Computed values

Task: estimate the r²SCAN result for rhombohedral PdBa3NaO6 (R-3c, no. 167).
Answer: average net Bader charge per Na atom 0.86 e, average net Bader charge per Ba atom 1.55 e, average net Bader charge per Pd atom 1.49 e and average net Bader charge per O atom -1.17 e

Task: estimate the r²SCAN result for orthorhombic Nb6TaHf (Amm2, no. 38).
Answer: average net Bader charge per Hf atom 0.77 e, average net Bader charge per Ta atom -0.32 e and average net Bader charge per Nb atom -0.08 e

Task: estimate the r2SCAN+U result for monoclinic Na3FeSiO7C (P21/m, no. 11).
Answer: average net Bader charge per Na atom 0.89 e, average net Bader charge per Fe atom 1.96 e, average net Bader charge per Si atom 3.31 e, average net Bader charge per C atom 2.34 e and average net Bader charge per O atom -1.47 e

Q: What does r2SCAN+U give for trigonal NiTlNaF6 (P-31c, no. 163)?
A: The average net Bader charge per Na atom is 0.92 e, the average net Bader charge per Tl atom is 1.93 e, the average net Bader charge per Ni atom is 1.49 e and the average net Bader charge per F atom is -0.72 e.

Q: What does r²SCAN give for CoTeSe (P213)?
A: The average net Bader charge per Co atom is 0.40 e, the average net Bader charge per Te atom is 0.11 e and the average net Bader charge per Se atom is -0.50 e.

Q: What does r²SCAN give for tetragonal Sn2Pt2Ba (P4/nmm, no. 129)?
A: The average net Bader charge per Ba atom is 1.31 e, the average net Bader charge per Pt atom is -1.18 e and the average net Bader charge per Sn atom is 0.53 e.

Q: What does r²SCAN give for tetragonal IrCo2Hf5 (I4/mcm, no. 140)?
A: The average net Bader charge per Hf atom is 1.31 e, the average net Bader charge per Co atom is -1.76 e and the average net Bader charge per Ir atom is -3.04 e.

Q: What does r²SCAN give for monoclinic PdYGe3 (P2/m, no. 10)?
A: The average net Bader charge per Y atom is 1.73 e, the average net Bader charge per Pd atom is -0.92 e and the average net Bader charge per Ge atom is -0.27 e.

Q: What does r²SCAN give for rhombohedral Pd7Sr2 (R-3m, no. 166)?
A: The average net Bader charge per Sr atom is 1.39 e and the average net Bader charge per Pd atom is -0.40 e.

Task: estimate the r²SCAN result for tetragonal Pd4Sc5Y (P4/mmm, no. 123).
Answer: average net Bader charge per Y atom 0.12 e, average net Bader charge per Sc atom 1.35 e and average net Bader charge per Pd atom -1.72 e

Q: What does r2SCAN+rVV10 give for rhombohedral NbTa4Se10 (R3m, no. 160)?
A: The average net Bader charge per Ta atom is 1.64 e, the average net Bader charge per Nb atom is 1.52 e and the average net Bader charge per Se atom is -0.81 e.

Task: estimate the r²SCAN result for Fe2CoZnC (C2/m).
Answer: average net Bader charge per Fe atom 0.54 e, average net Bader charge per Co atom 0.29 e, average net Bader charge per Zn atom 0.03 e and average net Bader charge per C atom -1.39 e

Q: What does r²SCAN give for rhombohedral ZrMgAs2 (R-3m, no. 166)?
A: The average net Bader charge per Mg atom is 1.67 e, the average net Bader charge per Zr atom is 1.83 e and the average net Bader charge per As atom is -1.75 e.

Q: What does r²SCAN give for hexagonal SnCu2Ca (P63/mmc, no. 194)?
A: The average net Bader charge per Ca atom is 1.42 e, the average net Bader charge per Cu atom is -0.49 e and the average net Bader charge per Sn atom is -0.43 e.

Q: What does r²SCAN give for D022 hafnium trialuminide (I4/mmm, no. 139)?
A: The average net Bader charge per Hf atom is 0.74 e and the average net Bader charge per Al atom is -0.25 e.

Q: What does r²SCAN give for hexagonal AlB2 (aluminum diboride) (P6/mmm, no. 191)?
A: The average net Bader charge per Al atom is 2.32 e and the average net Bader charge per B atom is -1.16 e.